| Crystal | Case | Functional | Remark | Result |
|---|---|---|---|---|
| reaction Ir(CH2CHCHCH2)(Cp)* → Ir(Cp)* + CH2CHCHCH2* on Ir(111) precovered with 5.6 NH per nm² | A = 1.61 nm² | r²SCAN+rVV10//rev-vdW-DF2 | the same calculation in rev-vdW-DF2 missed its lab check on clean surfaces' barriers; the layer rearranges into a lower form than its reference; the layer has a lower arrangement that the search missed; counts from the reactant's rearranged layer; the top may be too high, as its layer is in a higher form than the reactant's; the search may have missed a lower arrangement of the layer; DFT didn't follow the whole path | ETS − EIS, with the adsorbed reactant as initial state 2.35 eV |
| elementary step CH₃OH* → CH₂OH* + H* on Rh(111) precovered with 1.9 cyclopentadienyl groups per nm² | A = 1.57 nm² | r²SCAN+rVV10//rev-vdW-DF2 | the same calculation in rev-vdW-DF2 missed its lab check on clean surfaces' barriers; the slab's lower magnetic state isn't used | ETS − EIS, with the adsorbed reactant as initial state 0.60 eV; reverse barrier referenced to the products adsorbed separately 0.86 eV |
| Hf(HI)(NH)I₂* → Hf(NH)I₂* + HI* on Hf/N-terminated HfN(100) | - | r²SCAN+rVV10//rev-vdW-DF2 | the same calculation in rev-vdW-DF2 missed its lab check; freeing the products takes more than this barrier; a reactant or product has no intact minimum | ETS − EIS, with the adsorbed reactant as initial state 0.19 eV |
| the reaction MoCl4* → MoCl3* + Cl* on Mo(321) precovered with 10.8 O per nm² | 1.11 nm² cell | r²SCAN+rVV10//rev-vdW-DF2 | the same calculation in rev-vdW-DF2 missed its lab check on clean surfaces' barriers; the layer rearranges into a higher form than its reference, and a lower one may exist; it may split as it lands | ETS − EIS, with the adsorbed reactant as initial state 0.42 eV |